Computed values

## interstitial oxygen at the (11-21) twin boundary in TaN (WC structure type), areal solute density 1/0.66 nm⁻²
RPBE results
remark: not checked against measurements
lowest segregation energy relative to an interstitial site in bulk TaN (negative = favored): -1.34 eV